TlBI₄ [I4₁/amd] | DFT-r2SCAN | ΔE_f -0.27 eV per atom
FeReO₅ [P4/n] | DFT-r2SCAN | ΔE_f -1.57 eV per atom
KYTiS₄ [Pmma] | r2SCAN+rVV10 | ΔE_f -1.84 eV per atom
CoInGaO₄ [R3m] | r2SCAN+U | ΔE_f -1.84 eV per atom
SrB₄O₇ [C2] | DFT-r2SCAN | ΔE_f -2.81 eV per atom [measured: SrB4O7 (orthorhombic, Pmn21): formation enthalpy = -3332.6 kJ/mol, or -2.8783 eV/atom (298 K)]
Rb2PdPo2 [Immm] | DFT-HSE06 | ΔE_f -0.81 eV per atom
Ba₃Er₄O₉ [R32] | DFT-r2SCAN | ΔE_f -3.53 eV per atom
Co5Al3O12 [Pc] | r2SCAN+U | ΔE_f -2.01 eV per atom
Na4SnO4 [P-43m] | DFT-r2SCAN | ΔE_f -1.50 eV per atom
ZnIn3AsSe4 [P1] | DFT-r2SCAN | ΔE_f -0.67 eV per atom
GdRhF₆ [R3̄] | r2SCAN+rVV10 | ΔE_f -3.05 eV per atom
Ca [I4/mmm] | DFT-r2SCAN | ΔE_f 0.02 eV per atom
LiScCl2 [P63/mmc] | r2SCAN+rVV10 | ΔE_f -1.75 eV per atom
K₂S₃O₁₀ [C2] | DFT-PBE | ΔE_f -1.49 eV per atom
Mn₂PdO₄ [Imma] | DFT-r2SCAN | ΔE_f -1.46 eV per atom
Li₂SrSiS₄ [I4̄2m] | DFT-r2SCAN | ΔE_f -1.58 eV per atom
Cu2CdO2 [C2/c] | DFT-r2SCAN | ΔE_f -0.72 eV per atom
Rb(HF)F·H₂O [Cc] | DFT-r2SCAN | ΔE_f -1.79 eV per atom
Cs₂CuTaSe₄ [Fddd] | r2SCAN+rVV10 | ΔE_f -1.16 eV per atom
Si3H3OBr7·2H2O [P1] | DFT-r2SCAN | ΔE_f -0.90 eV per atom
LuCuZn₃Te₅ [P3m1] | DFT-r2SCAN | ΔE_f -0.72 eV per atom
KNaSO4 [P-3m1] | DFT-HSE06 | ΔE_f -1.88 eV per atom
Mn₃V₂S₈ [P3̄m1] | DFT-PBE | ΔE_f -0.70 eV per atom
beta-AgGaO₂ | r2SCAN+rVV10 | ΔE_f -1.36 eV per atom